{"formula": "EuYSi2O7", "sg": "C2", "xc": "r²SCAN", "energy separation between the spin-up and spin-down valence band maxima [eV]": 0.38, "spin splitting between the conduction band edges [eV]": 3.85}
{"formula": "CoV2O6·4H2O", "sg": "C2/c", "xc": "r2SCAN+U", "energy separation between the spin-up and spin-down valence band maxima [eV]": 0.34, "spin splitting between the conduction band edges [eV]": 0.00}
{"formula": "KCaPuF6", "sg": "P-31c", "xc": "r2SCAN+U", "energy separation between the spin-up and spin-down valence band maxima [eV]": 4.35, "spin splitting between the conduction band edges [eV]": 0.79}
{"formula": "MgV2O2F6", "sg": "C2", "xc": "r2SCAN+U", "energy separation between the spin-up and spin-down valence band maxima [eV]": 1.89, "spin splitting between the conduction band edges [eV]": 0.86}
{"formula": "Rb2YPuSe4", "sg": "P2/m", "xc": "r2SCAN+rVV10", "energy separation between the spin-up and spin-down valence band maxima [eV]": 1.22, "spin splitting between the conduction band edges [eV]": 0.79}
{"formula": "Ba3Cr2O8", "sg": "C2", "xc": "r2SCAN+U", "energy separation between the spin-up and spin-down valence band maxima [eV]": 2.40, "spin splitting between the conduction band edges [eV]": 0.81}
{"formula": "Na3Ag3CuF8", "sg": "C2/m", "xc": "r2SCAN+U", "energy separation between the spin-up and spin-down valence band maxima [eV]": 0.01, "spin splitting between the conduction band edges [eV]": 0.02}
{"formula": "PuTiCl6", "sg": "C2/m", "xc": "r2SCAN+U+rVV10", "energy separation between the spin-up and spin-down valence band maxima [eV]": 2.23, "spin splitting between the conduction band edges [eV]": 0.85}
{"formula": "La2NiGaO6", "sg": "P21/c", "xc": "r2SCAN+U", "energy separation between the spin-up and spin-down valence band maxima [eV]": 0.82, "spin splitting between the conduction band edges [eV]": 1.55}
{"formula": "C6H8Mn3O10P2", "sg": "P21/c", "xc": "r2SCAN+rVV10", "energy separation between the spin-up and spin-down valence band maxima [eV]": 0.75, "spin splitting between the conduction band edges [eV]": 0.11}
{"formula": "VO2", "sg": "C2/m", "xc": "r2SCAN+U", "energy separation between the spin-up and spin-down valence band maxima [eV]": 1.80, "spin splitting between the conduction band edges [eV]": 0.82}
{"formula": "K3GdTe2O9", "sg": "P63/mmc", "xc": "r²SCAN", "energy separation between the spin-up and spin-down valence band maxima [eV]": 0.00, "spin splitting between the conduction band edges [eV]": 0.11}
{"formula": "Gd5Mo2O12", "sg": "P1", "xc": "r2SCAN+U", "energy separation between the spin-up and spin-down valence band maxima [eV]": 0.65, "spin splitting between the conduction band edges [eV]": 0.00}
{"formula": "Sr5La3Mn4W4O24", "sg": "P1", "xc": "r2SCAN+U", "energy separation between the spin-up and spin-down valence band maxima [eV]": 0.44, "spin splitting between the conduction band edges [eV]": 0.24}
{"formula": "TlCuFeBr5", "sg": "C2/c", "xc": "r2SCAN+U+rVV10", "energy separation between the spin-up and spin-down valence band maxima [eV]": 0.07, "spin splitting between the conduction band edges [eV]": 3.43}
{"formula": "Ce3CmZr4O14", "sg": "R-3m", "xc": "r2SCAN+U", "energy separation between the spin-up and spin-down valence band maxima [eV]": 2.65, "spin splitting between the conduction band edges [eV]": 0.09}
{"formula": "Rb2CaUSe4", "sg": "P2/m", "xc": "r2SCAN+rVV10", "energy separation between the spin-up and spin-down valence band maxima [eV]": 1.17, "spin splitting between the conduction band edges [eV]": 0.94}
{"formula": "K3CePu2S6", "sg": "C2/m", "xc": "r2SCAN+rVV10", "energy separation between the spin-up and spin-down valence band maxima [eV]": 2.19, "spin splitting between the conduction band edges [eV]": 0.86}
{"formula": "CuSiF6·4H2O", "sg": "P21/c", "xc": "r2SCAN+U+rVV10", "energy separation between the spin-up and spin-down valence band maxima [eV]": 0.17, "spin splitting between the conduction band edges [eV]": 2.87}
{"formula": "Ag2CrF7", "sg": "C2/c", "xc": "r2SCAN+U", "energy separation between the spin-up and spin-down valence band maxima [eV]": 0.39, "spin splitting between the conduction band edges [eV]": 2.64}
{"formula": "Ac6MnGe2S14", "sg": "P3", "xc": "r2SCAN+rVV10", "energy separation between the spin-up and spin-down valence band maxima [eV]": 0.50, "spin splitting between the conduction band edges [eV]": 0.07}
{"formula": "CsSrCrO4", "sg": "P21/m", "xc": "r2SCAN+U", "energy separation between the spin-up and spin-down valence band maxima [eV]": 2.47, "spin splitting between the conduction band edges [eV]": 0.80}
{"formula": "FeInNpO6", "sg": "P42nm", "xc": "r2SCAN+U", "energy separation between the spin-up and spin-down valence band maxima [eV]": 0.33, "spin splitting between the conduction band edges [eV]": 0.21}
{"formula": "CdMnTeO6", "sg": "P-31c", "xc": "r2SCAN+U", "energy separation between the spin-up and spin-down valence band maxima [eV]": 0.24, "spin splitting between the conduction band edges [eV]": 0.14}
{"formula": "Sr3CoRhO6", "sg": "C2/c", "xc": "r2SCAN+U", "energy separation between the spin-up and spin-down valence band maxima [eV]": 0.01, "spin splitting between the conduction band edges [eV]": 2.36}
{"formula": "Cs3Mo4O4(PO4)3", "sg": "P1", "xc": "r2SCAN+U", "energy separation between the spin-up and spin-down valence band maxima [eV]": 0.31, "spin splitting between the conduction band edges [eV]": 1.16}
{"formula": "CsCeI4", "sg": "C2/c", "xc": "r2SCAN+U", "energy separation between the spin-up and spin-down valence band maxima [eV]": 0.01, "spin splitting between the conduction band edges [eV]": 0.32}
{"formula": "AgPuF6", "sg": "P-31c", "xc": "r2SCAN+U", "energy separation between the spin-up and spin-down valence band maxima [eV]": 0.14, "spin splitting between the conduction band edges [eV]": 0.47}
{"formula": "Gd3FeO6", "sg": "Cmc21", "xc": "r2SCAN+U", "energy separation between the spin-up and spin-down valence band maxima [eV]": 0.00, "spin splitting between the conduction band edges [eV]": 1.10}
{"formula": "Ba2RhNpS6", "sg": "C2/m", "xc": "r²SCAN", "energy separation between the spin-up and spin-down valence band maxima [eV]": 0.23, "spin splitting between the conduction band edges [eV]": 0.75}
{"formula": "ZnMn3O7·3H2O", "sg": "R-3", "xc": "r2SCAN+U+rVV10", "energy separation between the spin-up and spin-down valence band maxima [eV]": 0.42, "spin splitting between the conduction band edges [eV]": 0.40}
{"formula": "CsRb2PuF6", "sg": "P21/c", "xc": "r2SCAN+U", "energy separation between the spin-up and spin-down valence band maxima [eV]": 4.39, "spin splitting between the conduction band edges [eV]": 0.12}